When interstitial Fe in 4H-SiC (space group P63mc) (in its lowest form at each charge) is calculated with HSE06 (remark: not checked against measurements), the change in formation energy at a hydrostatic volume change of -1.5% (charge +1, Fermi level at the valence band top) is 205 meV, the change in formation energy at a hydrostatic volume change of +1.5% (charge +1, Fermi level at the valence band top) is -197 meV, the change in formation energy at -2% biaxial strain in the (001) plane (charge +1, Fermi level at the valence band top) is 649 meV, the change in formation energy at +2% biaxial strain in the (001) plane (charge +1, Fermi level at the valence band top) is -425 meV, the change in formation energy at -1% strain under uniaxial stress along [100] (charge +1, Fermi level at the valence band top) is 175 meV and the change in formation energy at +1% strain under uniaxial stress along [100] (charge +1, Fermi level at the valence band top) is -71 meV.
We ran HSE06 on the tin-vacancy pair (SnSi–VSi) in Si (lowest-energy configuration for each charge state) and found that its change in formation energy at a hydrostatic volume change of -1.5% (charge -1, Fermi level at the valence band top) is -114 meV, its change in formation energy at a hydrostatic volume change of +1.5% (charge -1, Fermi level at the valence band top) is 99 meV, its change in formation energy at -2% biaxial strain in the (001) plane in the most favourable orientation (charge -1, Fermi level at the valence band top) is -413 meV, its change in formation energy at +2% biaxial strain in the (001) plane in the most favourable orientation (charge -1, Fermi level at the valence band top) is -86 meV, its change in formation energy at -1% strain under uniaxial stress along [110] in the most favourable orientation (charge -1, Fermi level at the valence band top) is -199 meV and its change in formation energy at +1% strain under uniaxial stress along [110] in the most favourable orientation (charge -1, Fermi level at the valence band top) is -98 meV.
When palladium incorporated on the gallium sublattice (PdGa) in GaN (lowest-energy configuration for each charge state) is calculated with HSE06 (remark: a doubtful electronic state; not checked against measurements), the change in formation energy at a hydrostatic volume change of -1.5% (charge -1, Fermi level at the valence band top) is 124 meV, the change in formation energy at a hydrostatic volume change of +1.5% (charge -1, Fermi level at the valence band top) is -121 meV, the change in formation energy at +2% biaxial strain in the (001) plane (charge -1, Fermi level at the valence band top) is -395 meV, the change in formation energy at -1% strain under uniaxial stress along [100] in the most favourable orientation (charge -1, Fermi level at the valence band top) is -32 meV and the change in formation energy at +1% strain under uniaxial stress along [100] in the most favourable orientation (charge -1, Fermi level at the valence band top) is -117 meV.
When Si on N's site in wurtzite AlN (space group P63mc) (in its lowest form at each charge) is calculated with HSE06 (remark: not checked against measurements), the change in formation energy at a hydrostatic volume change of -1.5% (charge +1, Fermi level at the valence band top) is 327 meV, the change in formation energy at a hydrostatic volume change of +1.5% (charge +1, Fermi level at the valence band top) is -321 meV, the change in formation energy at -2% biaxial strain in the (001) plane (charge +1, Fermi level at the valence band top) is 346 meV, the change in formation energy at +2% biaxial strain in the (001) plane (charge +1, Fermi level at the valence band top) is -571 meV, the change in formation energy at -1% strain under uniaxial stress along [100] in the most favourable orientation (charge +1, Fermi level at the valence band top) is 44 meV and the change in formation energy at +1% strain under uniaxial stress along [100] in the most favourable orientation (charge +1, Fermi level at the valence band top) is -137 meV.
We ran HSE06 on hydrogen in an interstitial position (H_i) in alpha-quartz O2Si (lowest-energy configuration for each charge state) (remark: not checked against measurements) and found that its change in formation energy at a hydrostatic volume change of -1.5% (charge -1, Fermi level at the valence band top) is 57 meV, its change in formation energy at a hydrostatic volume change of +1.5% (charge -1, Fermi level at the valence band top) is -62 meV, its change in formation energy at -2% biaxial strain in the (001) plane (charge -1, Fermi level at the valence band top) is 125 meV, its change in formation energy at -1% strain under uniaxial stress along [100] in the most favourable orientation (charge -1, Fermi level at the valence band top) is 10 meV and its change in formation energy at +1% strain under uniaxial stress along [100] in the most favourable orientation (charge -1, Fermi level at the valence band top) is -91 meV.
We ran HSE06 on the magnesium-copper pair (Mg_Hf–Cu_i) in baddeleyite-type HfO2 (lowest-energy configuration for each charge state) (remark: not checked against measurements) and found that its change in formation energy at a hydrostatic volume change of -1.5% (charge +1, Fermi level at the valence band top) is 77 meV, its change in formation energy at a hydrostatic volume change of +1.5% (charge +1, Fermi level at the valence band top) is -88 meV, its change in formation energy at -2% biaxial strain in the (001) plane (charge +1, Fermi level at the valence band top) is 104 meV, its change in formation energy at +2% biaxial strain in the (001) plane (charge +1, Fermi level at the valence band top) is -174 meV, its change in formation energy at -1% strain under uniaxial stress along [100] (charge +1, Fermi level at the valence band top) is 54 meV and its change in formation energy at +1% strain under uniaxial stress along [100] (charge +1, Fermi level at the valence band top) is -57 meV.
We ran HSE06 on interstitial H in β-Ga2O3 (space group C2/m) (in its lowest form at each charge) (remark: not checked against measurements) and found that its change in formation energy at a hydrostatic volume change of -1.5% (charge +1, Fermi level at the valence band top) is 49 meV, its change in formation energy at a hydrostatic volume change of +1.5% (charge +1, Fermi level at the valence band top) is -50 meV, its change in formation energy at -2% biaxial strain in the (001) plane (charge +1, Fermi level at the valence band top) is 64 meV, its change in formation energy at +2% biaxial strain in the (001) plane (charge +1, Fermi level at the valence band top) is 7 meV, its change in formation energy at -1% strain under uniaxial stress along [100] (charge +1, Fermi level at the valence band top) is 17 meV and its change in formation energy at +1% strain under uniaxial stress along [100] (charge +1, Fermi level at the valence band top) is -16 meV.
When the silicon-hydrogen pair (Si_Al–H_i) in sapphire (Al2O3) (lowest-energy configuration for each charge state) is calculated with HSE06 (remark: the pair may not be bound; not checked against measurements), the change in formation energy at a hydrostatic volume change of -1.5% (charge +2, Fermi level at the valence band top) is 34 meV, the change in formation energy at a hydrostatic volume change of +1.5% (charge +2, Fermi level at the valence band top) is -34 meV, the change in formation energy at -2% biaxial strain in the (001) plane (charge +2, Fermi level at the valence band top) is 140 meV, the change in formation energy at +2% biaxial strain in the (001) plane (charge +2, Fermi level at the valence band top) is 274 meV, the change in formation energy at -1% strain under uniaxial stress along [100] in the most favourable orientation (charge +2, Fermi level at the valence band top) is 8 meV and the change in formation energy at +1% strain under uniaxial stress along [100] in the most favourable orientation (charge +2, Fermi level at the valence band top) is 19 meV.